Simulation summary

Ir(111), with a quarter layer of O in fcc hollows (2×2), surface Ir atom (bonded to 9 Ir, and to C of the adsorbate; 1.3 Å below the adsorbate-free surface's top heavy atom; one of 3 alike) beside reacted hexafluorobutadiene (split into F (on Ir) and C4F5 (on Ir and O)), coverage 0.98 per nm² | RPBE ΔSCF on r2SCAN+rVV10 geometries (remark: its lab check passed, but had no case like this; other products may be lower) | Ir 4f7/2 core-electron binding energy (CEBE) from EF on a scale anchored to one measured line 60.71 eV | Ir 4f7/2 BE shift from the substrate signal -0.10 eV